First-principles data

Crystal, System, Functional, Remark, Gibbs energy of reaction at 200 °C and 1 bar [kJ/mol], Gibbs energy of reaction at 300 °C and 1 bar [kJ/mol], Gibbs energy of reaction at 400 °C and 1 bar [kJ/mol]
gas-phase reaction MoCp2 + SiH3OH → MoH(OSiH3)Cp2, "second reactant: a molecular model of a lone silanol, in its smallest model; surface modeled: silica", ωB97M-V//ωB97X-D3(BJ), not checked against measurements, -5.5, 14.0, 33.4